DFT results

Re adatom on free-standing single-layer hexagonal BN with a four-atom vacancy (one N plus its three nearest neighbours) whose 6 rim atoms are singly H-terminated, where it lands, in a periodic sheet of 74 atoms by HSE06+rVV10 on r2SCAN+rVV10 geometries -> E_HOMO − E_vac (atom side) -5.00 eV, lowest unoccupied level relative to vacuum on the atom side -2.46 eV
amorphous indium gallium zinc oxide with an atomic ratio of In:Ga:Zn = 1:3:6, O atom (neighbours Ga at 1.87 Å (which has 4 O), Ga at 1.94 Å (4 O), Zn at 2.02 Å (4 O), In at 2.28 Å (6 O)), defect-free, quenched sample 6, 1 eV broadening, energy scale calibrated to ZnO's measured peak by LAK with a full core hole on r2SCAN geometries (remark: such values missed their lab check; a learned potential made the glass) -> leading-edge position of the O K-edge XAS at σ_abs = 0.25 Mb 532.80 eV, centre of gravity of the oxygen K-edge X-ray absorption spectrum over 528–548 eV 538.75 eV, energy of the 1st of 2 peaks in the oxygen K-edge X-ray absorption spectrum 534.4 eV, absorption peak position E_peak at the O K edge (peak 2 of 2) 538.0 eV
low-cristobalite SiO₂(101) carrying 4.9 single (Q³) SiOH groups per 100 Å², reaction Ge-O-H* + Zr(NMe2)4 → Ge-O-Zr(NMe2)3* + HNMe2 (next cycle's ligand exchange; following O-H* + GeCl4 → O-GeCl3* + HCl and then O-GeCl3* + H2O → O-GeCl2(OH)* + HCl and then O-GeCl2(OH)* + H2O → O-GeCl(OH)2* + HCl and then O-GeCl(OH)2* + H2O → O-Ge(OH)3* + HCl; the grafted Ge is bonded to one O of the surface), 1.63 nm² cell by r2SCAN+rVV10 -> ZPE contribution to the adsorption energy of the intact reactant -0.01 eV, ZPE correction to the reaction energy from separated reactants to separated products 0.03 eV
monoclinic HfO2 (P21/c), Ba on Hf's site next to C on O's site, charge +1, spin 1/2, on the O site with 3 Hf at a mean 2.08 Å, about C1 symmetry, nucleus: Hf with 7 O at 2.01 to 2.25 Å, 3.15 Å from the atom with the most spin by DD-PBE0 on HSE06 geometries (remark: this charge is never the stable one; the isotropic part lacks core polarization) -> ¹⁷⁷Hf isotropic hyperfine parameter a_iso 33.8 MHz, ¹⁷⁷Hf anisotropic hyperfine parameter b (A∥ = a + 2b) 2.21 MHz
amorphous HfO₂ film on amorphous Al₂O₃, Hf atom (bonded to 5 O at 2.03 to 2.76 Å; 1.8 Å from the defect's centre; 0.5 Å into the amorphous HfO2 from the interface) at an O vacancy (charge -2; 0.5 Å into the amorphous HfO2 from the interface) in a stack by r2SCAN ΔSCF on HSE06 geometries (remark: atoms' shifts narrowly missed their lab check; one small model of the interface; includes a wider rearrangement of the stack; the frozen core made Hf's shifts 21% too large in test molecules) -> Hf 4f CLS vs. the same atom with the defect absent -1.63 eV
c-silicon, selenium at a substitutional site complexed with germanium at a substitutional site, net spin 1 μB at charge +1 and 0 μB at charge 0 by DD-r2SCAN -> charge-state transition level (0/+) referenced to the VBM 0.88 eV, charge-state transition level (0/+) under the CBM 0.27 eV
alpha-beryllium oxide, hydrogen at an interstitial site, net spin 0 μB at charge +1 and 1 μB at charge 0, in a metastable form at charge +1 by HISS (remark: one charge is never the lowest (negative U); one vibration describes it poorly; the carrier changes its orbital on the way; such barriers missed their lab check, and real ones can be far lower) -> electron capture barrier from Marcus theory (initial charge state +1) 0.00 eV
the intermediate in the aqueous cleavage of the Ti-N bond of Ti(OOH)(OH)2-NHTi(OH)3 (a cluster model of titanium nitride in peroxide) by HF with H3O⁺, 3 further explicit waters, etchant at 1 mol/L, its parts already together, a path on which the metal first binds the new group; at this point: with the bond whole and a new group other than water on the metal by B3LYP-D4/C-PCM -> angle of the new bond relative to the bond to the leaving group 92 °
MgO (Fm-3m), Ti on Mg's site next to a vacancy of O, charge -1, spin 3/2, about C4v symmetry, nucleus: Mg with 5 O at 2.12 to 2.13 Å, 3.92 Å from the atom with the most spin by HSE06 hybrid DFT -> e²qQ/h for ²⁵Mg 0.46 MHz, ∫(ρ↑ − ρ↓) dV over the atom's Voronoi cell -0.045 electrons, l = 0 projected spin population in the atom's PAW sphere -0.007 electrons, atomic p spin population ρ_p (PAW sphere) -0.005 electrons, d contribution to the site's PAW-sphere spin magnetisation -0.001 electrons
TiN/Al₀.₆₇Sc₀.₃₃N/TiN stack in short circuit ((0001)-oriented wurtzite film, Ti-terminated (111) electrodes), 8 cation planes thick, ordered alloy with zigzag chains of the rarer cation, rock-salt TiN strained to fit the film, abrupt single-domain model, polarized from bottom to top, with one N vacancy in the layer of cation plane 5 from the bottom, one per 55 Å², neutral cell by r2SCAN+rVV10 (remark: not checked against measurements; the electrode is strained by up to 5.6%) -> energy of vacancy formation (uncorrected, N₂ reservoir at 0 K) 4.90 eV, number of electrons donated by the defect to the bottom electrode's own atoms (Bader analysis) 0.20, Bader electron transfer from the defect to the top electrode atoms -0.02
a-InGaZnO₄ at a low density of 5.53 g/cm³, Ga atom (bonded to 4 O; 3.93 Å from the defect) at two interstitial H from a split H2 (charge 0; as one H on metal and a hydroxyl; the metals nearest to either H are Zn at 1.7 Å, Zn at 1.7 Å, Zn at 2.3 Å, Ga at 2.4 Å and Ga at 2.6 Å) by HSE06 on r2SCAN geometries (remark: such values missed their lab check; a learned potential made the glass) -> nuclear quadrupole coupling constant C_Q of ⁷¹Ga 20.1 MHz
otherwise H-covered 4H-SiC(11-20), reaction H(g) + F* → HF(g) (abstraction by a radical) at a surface Si atom, a neighbouring C bears H, 1.07 nm² cell by RPBE//r2SCAN+rVV10 (remark: not checked against measurements) -> adsorption energy of the reactant before it reacts (negative values mean binding) 0.07 eV, ΔE_rxn from the separated reactants to the separated products 0.33 eV, energy of the adsorbed products relative to the separated reactants, before desorption 0.19 eV, desorption energy E_des (gaseous product) 0.13 eV
diamond (carbon), tungsten at a substitutional site, net spin 0 μB at charge +2 and 1 μB at charge +1 by r2SCAN meta-GGA (remark: one charge would lose its carrier to a band; such values missed their lab check) -> relaxation energy in charge state +2, from the equilibrium geometry of charge state +1 0.81 eV, Huang–Rhys factor for lattice relaxation after the charge-state change +1 → +2, evaluated in charge state +2 27, effective vibrational energy ħΩ of the charge +2 state along the +2/+1 configuration coordinate 31 meV, relaxation energy in charge state +1, from the equilibrium geometry of charge state +2 0.87 eV, Huang–Rhys factor for lattice relaxation after the charge-state change +2 → +1, evaluated in charge state +1 39, effective vibrational energy ħΩ of the charge +1 state along the +2/+1 configuration coordinate 23 meV
HfO₂ in the polar orthorhombic Pca2_1 structure with N substituted on 3.12% and F on 3.12% of the anion sites, stress-free, Hf32O60N2F2 cell, lowest unconstrained path found for polarization reversal in 32 formula units by r2SCAN+rVV10 -> V/N_cation at the transition state 33.07 Å³, calculated VBM–CBM gap (at the transition state) 4.49 eV
polar Pca2₁ phase of ZrO₂ with 6.25 cat.% Er and compensating vacancies on 1.56% of O sites, clamped to the polar phase's (111) plane at +2% biaxial strain, in its own lowest orientation, one quasi-random Zr30Er2O63 cell by r2SCAN+rVV10 (remark: not checked against measurements) -> shortest cell edge in the pseudocubic setting 5.117 Å, intermediate pseudocubic lattice constant 5.142 Å, largest of the three pseudocubic cell lengths 5.319 Å
clean ruthenium (0001) surface, ordered monolayer of the sulfonic acid C10H5F17O3S (R-SO3H → RSO3* + ½ H2, R = 1H,1H,2H,2H-perfluorodecyl), 2.27 molecules per nm², 1 per cell by rev-vdW-DF2 (remark: this kind of calculation missed its lab check) -> z_max(molecules) − z_max(uncoated surface), excluding H atoms 12.1 Å
amorphous ternary oxide containing gallium and zinc in a mole ratio of 5 to 1, O atom (of a hydroxyl; neighbours Ga at 1.87 Å (which has 5 O), Ga at 1.94 Å (5 O); H at 0.994 Å; 0.99 Å from the defect) at interstitial H (charge +1; as a hydroxyl; nearest metals Ga at 2.4 Å, Ga at 2.4 Å, Ga at 2.6 Å, Zn at 2.7 Å and Zn at 3.1 Å), 1 eV broadening, energy scale calibrated to ZnO's measured peak by r2SCAN with half a core hole (remark: such values missed their lab check; a learned potential made the glass) -> leading-edge position of the O K-edge XAS at σ_abs = 0.25 Mb 534.50 eV, centre of gravity of the oxygen K-edge X-ray absorption spectrum over 528–548 eV 540.95 eV, energy of the 1st of 2 peaks in the oxygen K-edge X-ray absorption spectrum 536.4 eV, absorption peak position E_peak at the O K edge (peak 2 of 2) 541.1 eV
CHC(a) → C2(a) + H(a) on the Rh(100) facet by r2SCAN+rVV10//rev-vdW-DF2 (remark: the same calculation in rev-vdW-DF2 missed its lab check) -> transition-state energy relative to the adsorbed reactant 1.49 eV
O-deficient site (V_O) with 2 H added, close to the a-HfO₂/a-InGa₃Zn₂O₈ interface, 0.7 Å into the amorphous InGa3Zn2O8 from interface 1 by HSE06 hybrid DFT (remark: one site in one model; the passivant doesn't stay bonded at the defect) -> net spin moment of the cell at charge +4 0.00 Bohr magnetons
hydroxylated (111)-oriented slab of bixbyite In₂O₃ with 3.4 bridged OH groups per nm², surface O atom (bonded to 3 In, and to Al of the adsorbate; 0.4 Å below the adsorbate-free surface's top heavy atom) beside the adsorbed product of the step O-H* + AlCl3 → O-AlCl2* + HCl, coverage 0.56 per nm² by PBEsol ΔSCF on r2SCAN+rVV10 geometries (remark: its lab check passed, but had no case like this; the product may have lower forms) -> O 1s binding energy (referenced to the vacuum level of the adsorbate-free surface, calibrated to one measured line) 534.70 eV, binding energy offset of the oxygen 1s photoemission peak from the substrate's own peak 0.65 eV
OH/H-terminated GaN(101̄0) (OH on every top Ga, H on every top N) with 1.0 OH nm⁻² exchanged for Br, 0.99 nm² cell by HSE06//r2SCAN+rVV10 -> vacuum level shift relative to the unmodified surface, referenced to the electrostatic potential deep in the slab 0.27 eV
θ-TaN(0001), with a full layer of NH in the places of the next N, reaction N-H* + Hf(NMe2)4 → N-Hf(NMe2)3* + HNMe2 (first ligand exchange), 0.89 nm² cell by rev-vdW-DF2//r2SCAN+rVV10 (remark: not checked against measurements; its electronic state is in doubt) -> adsorption energy of the reactant before it reacts (negative values mean binding) -0.73 eV, ΔE_rxn from the separated reactants to the separated products -0.82 eV, reaction energy from separated reactants to separated products, best site found -0.96 eV, energy of the adsorbed products relative to the separated reactants, before desorption -0.49 eV
bare Co(0001) surface, N atom (bonded to 3 C; one of 2 alike) of intact adsorbed 1,3-dimethylimidazol-2-ylidene, coverage 1.19 per nm² by PBEsol ΔSCF on r2SCAN+rVV10 geometries (remark: its lab check passed, but had no case like this; the hole is probably overscreened in this small cell) -> N 1s core-level binding energy relative to E_F (calibrated against one experimental peak) 400.68 eV
near-interfacial V_O defect with one S atom added, a-HfO₂ on a-SiO₂, 1.2 Å into the amorphous HfO2 from interface 1 by HSE06 hybrid DFT (remark: one site in one model; the defect moves or rebonds away from this site) -> net spin moment of the cell at charge +1 1 Bohr magnetons, d(S–Hf), shortest bond of the S atom, q = +1 2.583 Å, atomic charge of S in the intrinsic atomic orbital basis, charge state +1 -0.25 e, largest Hirshfeld atomic magnetic moment, on S, in charge state +1 0.76 Bohr magnetons